Computed values

Crystal & Symmetry & Case & Functional & Remark & Result \\
\hline
trinickel silicide & Pm-3m & Ge_Si & optB86b-vdW on r2SCAN geometries & not checked against measurements & Ge impurity formation energy, referenced to bulk Ge and bulk Si 0.66 eV \\
α-cristobalite SiO2(101) with a single-silanol density of 4.9 nm⁻² & - & reaction O-H* + GeCl4 + H2O → O-GeCl3* + HCl + H2O (first ligand exchange), slab area 1.63 nm² per cell & HSE06-D3(BJ)//r2SCAN+rVV10 with a CCSD(T) cluster correction & not checked against measurements & co-adsorption energy of both molecules before reaction, negative if bound -1.25 eV; ΔE from infinitely separated reactants to infinitely separated products -0.11 eV; ΔE_rxn from separated reactants to products still adsorbed on the surface -0.67 eV; E_des (both gaseous products) 0.56 eV \\
transfer of one hydrogen atom from (CH3)3CNH2* to the surface, leaving (CH3)3CNH*, on Mo(110) initially covered with 2.3 EtCp groups/nm² & - & cell cross-section 1.75 nm^2 & optB88-vdW//rev-vdW-DF2 & the same calculation in rev-vdW-DF2 missed its lab check on clean surfaces' barriers & activation energy from the adsorbed reactant 0.78 eV \\
In2O3 etching by aqueous HF2⁻ plus NH4⁺ (cluster In(OH)2(H2O)-OIn(OH)2(H2O), In-O bond broken) & - & 3 additional explicit water molecules, 1 M preassociated etchant, incoming ligand binds to the metal first & PBE0-D3(BJ)/SMD//B3LYP-D4 & this method missed its lab check; the change with temperature is unreliable; the metal has fewer neighbors than in many solids, so may react far more easily than its film; the metal may hold too few waters; ωB97M-V's barriers on metals are below measured ones; forms with a further bridge, which can be much lower, were left out & log10 of the per-bond transition state theory rate in s⁻¹ at 80 °C with 1 M preformed etchant complex 5.9 \\
Rh(EtCp) adsorbed on Rh(100) & - & - & RPBE//rev-vdW-DF2 & the same calculation in rev-vdW-DF2 missed its lab check & formation energy w.r.t. Rh(s) + CH4(g) + H2(g) 7.19 eV \\
hafnium oxide & Pca21 & N_O–C_O center, q = 0, 4-coordinate O site, point group C1 & PBEsol at r2SCAN's lattice & - & C–N bond length at the defect 1.442 Å \\
product complex of the gas-phase silylation Co(acac)2 + SiH2Cl2 → Co(SiHCl2)(acac) + Hacac & - & quartet; Hacac: acetylacetone (enol), acac: acetylacetonate & ωB97X-D3(BJ) & - & distance between the Co and O atoms whose bond is broken in the reaction 2.05 Å; Mayer bond order of the Co–O bond broken in the reaction 0.30; distance between the H and Si atoms whose bond is broken in the reaction 4.51 Å; Mayer bond order of the H–Si bond broken in the reaction 0.00; d(Co–Si) for the bond formed by the reaction 2.40 Å; Mayer bond index of the Co-Si bond that the reaction creates 0.88 \\
lone Pd atom adsorbed on H-covered Ge(100)-2×1 (two H per dimer, one on each Ge atom) & - & - & HSE06//r2SCAN+rVV10 & the same calculation in r2SCAN+rVV10 missed its lab check on barriers; the adatom is metastable, as it's lower once it enters or rearranges the surface; it may sink or react before it hops & hopping barrier along the easiest diffusion direction 0.575 eV; hopping barrier in the direction with the second-lowest diffusion barrier 0.691 eV \\
clean β-Ga2O3(010) surface & - & F atom (bonded to Mo; F-Mo 1.86 Å) of intact adsorbed MoF6, adsorbed at an areal density of 0.73/nm² & r2SCAN on r2SCAN+rVV10 geometries & the surface is metastable, as it has a lower form; partly dissociated, with a bond stretched by over 18%; at best metastable, as a reacted form is lower; a bond of the surface opens & ground-state Bader charge of F -0.56 e \\
extra O atom at an interstitial site near the amorphous SiO2/amorphous InGaZnO4 interface & - & 1.2 Å into the amorphous InGaZnO4 from interface 1, bonded to 1 In + 1 O at charge +2, bonded to 2 Ga + 1 In at charge -2 & HSE06 & one site in one model & net spin polarization N↑ − N↓ in charge state +2 2 μB; distance from the O atom to its nearest bonded neighbour, O, charge state +2 1.190 Å; IAO charge of the O atom, charge state +2 0.02 e; peak single-atom spin from Hirshfeld population analysis, on O, in the +2 charge state 0.99 μB \\
six-coordinated surface site of ScF3(100) & - & reaction Sc(py)2* + 3 F* → Sc vacancy + ScF3(py)2(g) (py = pyridine) at a top Sc atom (originally bonded to 6 F), 1.62 nm^2 surface supercell & HSE06-D3(BJ)//r2SCAN+rVV10 & not checked against measurements; a state may be metastable; includes a rearrangement of the surface; the vacancy's form may be peculiar to r2SCAN+rVV10 & desorption energy (E_des) of the etch product 5.03 eV \\
bare NiSi(010), in the setting Pnma, whose b is the shortest axis & - & surface Ni atom (bonded to 4 Si, and to Zr of the adsorbate; level with the adsorbate-free surface's top heavy atom) beside intact adsorbed ZrCp(NMe2)3, coverage 0.44 per nm² & PBEsol ΔSCF on r2SCAN+rVV10 geometries & its lab check passed, but had no case like this; the thin slab distorts; the surface is metastable, as it has a lower form; partly dissociated, with a bond stretched by over 18%; its calibration, in a metal, may not carry over & EB(Ni 2p3/2) (EF = 0, calibrated to one experimental line) 852.94 eV \\
atomic B adsorbed on Ru(0001) precovered with 23.9 B per nm² & - & 1.59 nm² cell & rev-vdW-DF2 & this method missed its lab check on clean surfaces; the search may have missed a lower arrangement of the layer & formation energy (reference species: BH3(g), H2(g)) -1.42 eV \\
[Rh(C2H4NO2)(H2O)4]²⁺ in aqueous solution & - & octahedral, singlet, ligand bound by 1 amine N and 1 carboxyl O; ligand, in any protonation state: glycinate & ωB97M-V/SMD//B3LYP-D4 with no outer waters & - & intrinsic atomic orbital partial charge on rhodium 1.35 e; intrinsic atomic orbital charge on the glycinate ligand -0.23 e; mean IAO partial charge on the H₂O ligands 0.22 e; maximum hydrogen IAO charge 0.453 e \\
vacancy on the Si site with added H near the HfO2/Si(001) interface & - & in the silicon, 3.1 Å away from interface 1 with HfO2, top (001) face & HSE06 & one site in one model; includes a wider rearrangement of the stack; not checked against measurements & E_bind of H (isolated-atom reference, positive = stable against loss of the atom), same charge 0 with and without the atom 2.59 eV \\
the reaction Al(CH3)3* → Al(CH3)2* + CH3* on Al/Ni-terminated NiAl(110) precovered with 7.5 CH3 per nm² & - & 0.94 nm² cell & r2SCAN+rVV10//rev-vdW-DF2 & the same calculation in rev-vdW-DF2 missed its lab check on clean surfaces' barriers; the layer rearranges into a higher form than its reference, and a lower one may exist; an adsorbed state may be short-lived; the layer rearranges into a lower form than its reference; the layer has a lower arrangement that the search missed; the barrier may be too high, as the path starts above the reactants' lowest state; the saddle has no imaginary mode on a rigid slab & reverse reaction barrier with respect to separately adsorbed products 0.95 eV \\
substoichiometric polar Pca2_1 HfO2 with uncompensated oxygen vacancies occupying 1.56% of the O sublattice & - & (001) film, biaxial strain of 0%, Hf32O63 cell, uniform switching in which the structure passes through the tetragonal phase & LDA & the same calculation in r2SCAN+rVV10 missed its lab check; real films switch at far lower fields & ideal coercive field from the steepest point of the switching energy profile, forward 18.9 MV/cm; intrinsic coercive field from max. dE/dP along the path, backward switching 18.8 MV/cm \\
SiHCl3(ads) → SiCl3(ads) + H(ads) on TiSi2(111) (C54 phase, Si termination, F precoverage 13.2 nm⁻²) & - & cell cross-section 1.36 nm^2 & rev-vdW-DF2 & the barrier may be too high, as the path starts above the reactants' lowest state; the surface itself rearranges; counts from the reactant's rearranged layer; the top may be too high, as its layer is in a higher form than the reactant's; the search may have missed a lower arrangement of the layer; may include a further rebuilding of the surface; the layer is metastable & dTS(Si-H), breaking bond 2.00 Å; magnitude of the TS imaginary frequency with the slab atoms held fixed 830 1/cm; q_Bader(ads) at the TS -0.42 e; ZPVE correction to the forward barrier height -0.10 eV \\
HZO & Pc & Y_Hf–C_O center, polar orthorhombic phase, Hf and Zr in alternate (001) planes, charge 0, spin 1/2, on the O site with 2 Hf and 2 Zr at a mean 2.19 Å, about C1 symmetry, nucleus: Hf with 6 O at 2.07 to 2.24 Å and 1 C at 2.41 Å, 2.41 Å from the atom with the most spin & DD-PBE0 on HSE06 geometries & this charge is never the stable one; the isotropic part lacks core polarization & ¹⁷⁷Hf Fermi contact hyperfine interaction 67.4 MHz; axial part (A∥ − A_iso)/2 of the ¹⁷⁷Hf hyperfine tensor 6.54 MHz \\
stibnite antimony trisulfide & Pnma & Cd_Sb, 4c Wyckoff site, 6 S neighbors, mean distance 2.84 Å & r2SCAN+rVV10 & - & minimum Cd–S interatomic distance in charge state +1 2.56 Å; distance of the Cd atom from the lattice site, charge +1 0.87 Å; minimum Cd–S interatomic distance in charge state -1 2.56 Å; distance of the Cd atom from the lattice site, charge -1 0.53 Å \\
isolated V adatom on Cu(100) & - & - & transition-state theory on PBEsol with r2SCAN+rVV10's prefactor & the same calculation in r2SCAN+rVV10 missed its lab check on barriers; the prefactor is assumed, and may be tenfold off & surface exchange rate per path for the adatom at 25 °C 0.0041 s⁻¹; surface exchange rate per path for the adatom at 100 °C 4.0 s⁻¹; surface exchange rate per path for the adatom at 250 °C 10000 s⁻¹; surface exchange rate per path for the adatom at 400 °C 810000 s⁻¹ \\
amorphous oxide with a metal composition of In:Ga:Zn = 2:1:3 & - & O atom (bonded to 1 In and 2 Ga; to 2 In and 2 Ga without the defect; 3.69 Å from the defect) at an O vacancy with one H 3.7 Å away (charge +1; as H on metal; the missing O was bonded to 3 In and 2 Zn; the metals nearest to the vacant site are Zn at 2.2 Å, In at 2.2 Å, In at 2.3 Å, In at 2.5 Å and Zn at 2.5 Å) & r2SCAN & not checked against measurements; a learned potential made the glass; without the cell's charged background, about 0.2 eV higher per unit of positive charge; with the core hole its sign may differ & initial-state ΔBE(O 1s) vs. the O mean in the defect-free film 0.52 eV; defect-induced initial-state shift in the O 1s binding energy of the same atom -0.14 eV \\
gas-phase ligand-exchange reaction Mo(CH3)3Cl2 + Al(CH3)3 → Mo(CH3)4Cl + Al(CH3)2Cl & - & - & PW6B95-D3(BJ)//ωB97X-D3(BJ) & not checked against measurements; a lower saddle may exist & H(TS) − H(separated reactants) at 298 K on the doublet (S = 1/2) surface -19.4 kJ mol⁻¹ \\
rutile GeO2 (P42/mnm) with Mo on 6.25% of the Ge sites (2.2×10²¹ cm⁻³) & - & periodic array of neutral dopants, at the undoped r2SCAN lattice, no spin-orbit coupling & HSE06 on r2SCAN geometries & not checked against measurements & mean energy of the majority-spin Mo d level in the conduction band above the valence band edge 4.16 eV; Ed,min − EV for the majority-spin Mo d level in the conduction band 4.15 eV; upper edge of the majority-spin Mo d band in the conduction band, above the VBM 4.19 eV; percent occupancy of the majority-spin Mo d resonant level in the conduction band 0.0 %; Mo contribution to the Mo d level in the conduction band, majority-spin channel 79 % \\
clean (0001) surface of Re & - & reaction SiH4 → SiH3* + H* (dissociative adsorption), periodic surface cell, 1.05 nm² & rev-vdW-DF2//r2SCAN+rVV10 & not checked against measurements & energy of adsorption before reaction, with negative values for bound states -2.59 eV; energy change on going from the separated reactants to the product -2.82 eV; reaction energy at the most stable site found, from separated reactants to product -2.86 eV \\
amorphous In-Ga-Zn oxide (In:Ga:Zn = 2:3:1) & - & O atom (bonded to 2 In and 2 Ga; 3.83 Å from the defect) at interstitial H (charge +1; as a hydroxyl; nearest metals Ga at 2.4 Å, Ga at 2.6 Å, In at 2.7 Å, Ga at 2.8 Å and Ga at 3.0 Å) & r2SCAN & such values missed their lab check; a learned potential made the glass & ¹⁷O NMR quadrupolar coupling parameter C_Q 2.80 MHz; electric-field-gradient (EFG) asymmetry η 0.83 \\
a-InZnO (In:Zn = 1:2) & - & Zn atom (with a share of the trapped electrons; neighbours O at 1.90, 1.94 and 1.99 Å; nearest metal In at 2.54 Å; 2.31 Å from the defect) at interstitial H (charge -1; as a hydroxyl; nearest metals Zn at 2.3 Å, Zn at 2.5 Å, In at 2.6 Å, In at 2.6 Å and In at 2.8 Å) & r2SCAN & such values missed their lab check; a learned potential made the glass; it may ionize in a larger cell; metals trap two of the electrons, and in HSE06 such forms are almost never as stable as charge +1; includes a lasting rearrangement of the glass & ⁶⁷Zn quadrupole coupling C_Q (eQV_zz/h) -13.6 MHz; electric-field-gradient (EFG) asymmetry η 0.66 \\
elementary step Ir(CH2CHCH2)(CO)3* → Ir(CH2CHCH)(CO)3* + H* on H-covered Ir(211) with 5.5 preadsorbed H atoms per nm² & - & cell cross-section 1.82 nm^2 & rev-vdW-DF2 & this method missed its lab check on clean surfaces' barriers; it binds differently on the clean surface & ETS(covered) − ETS(clean), both relative to the gas phase 0.69 eV \\
gaseous GeH2(SiH3) & - & name: dihydrido(silyl)germanium & G0W0@ωB97X-D3(BJ)//ωB97X-D3(BJ) & not checked against measurements & ionisation energy of occupied level 7, counted from the highest, degenerate levels grouped 16.7 eV; ionisation energy of occupied level 8, counted from the highest, degenerate levels grouped 17.2 eV; ionisation energy of occupied level 9, counted from the highest, degenerate levels grouped 18.6 eV; ionisation energy of occupied level 10, counted from the highest, degenerate levels grouped 18.9 eV \\
oxygen vacancy (V_O) close to the interface between amorphous ZrO2 and amorphous SiO2 & - & 0.3 Å deep in the a-SiO2 layer measured from interface 2, bonded to 1 Si and 2 Zr & HSE06 & one site in one model; a metastable level; this method missed its lab check & +1/0 CTL referenced to the VBM of amorphous ZrO2 3.11 eV; thermodynamic transition level (+1/0), energy below the conduction band minimum of amorphous ZrO2 1.95 eV; +1/0 CTL referenced to the VBM of amorphous SiO2 3.57 eV; thermodynamic transition level (+1/0), energy below the conduction band minimum of amorphous SiO2 3.90 eV \\
oxidation by H2O2(aq) combined with F⁻ of the germanium-silicon bond in the Ge(OH)3-SiH3 cluster used to model SiGe & - & stepwise oxidation mechanism, with 3 additional explicit waters, etchant as a preformed complex at 1 M & ωB97M-V/C-PCM//B3LYP-D4 & this method missed its lab check & Gibbs free energy of INT3 relative to separated reactants (bond broken, nothing in its place, 25 °C) -60.6 kJ mol⁻¹; G_rel of the 4th TS (Si–F bond-breaking step, 25 °C, separated reactants as reference) -5.0 kJ mol⁻¹; Gibbs energy of the fourth intermediate relative to the separated reactants (with the bond broken and nothing in its place, 25 °C) -28.2 kJ/mol; Gibbs energy of the fifth transition state relative to the separated reactants (Ge-O forms, O-O breaks and H transfer, 25 °C) 34.6 kJ/mol; Gibbs free energy of the product complex relative to the separated reactants at 25 °C -463.5 kJ mol⁻¹ \\
a Si vacancy near the interface of nitrided SiO2 on the polar faces of 4H-SiC & - & 3.2 Å into the 4H-SiC from interface 1, the Si face, (0001), of 4H-SiC against nitrided SiO2, at a site bonded to 4 C & HSE06 & one site in one model; the defect moves or rebonds away from this site; its rebonding leaves an atom further out short of a bond & net spin polarization N↑ − N↓ in charge state +2 0.00 μB; R_min(C-C) across the vacancy (charge +2) 1.51 Å \\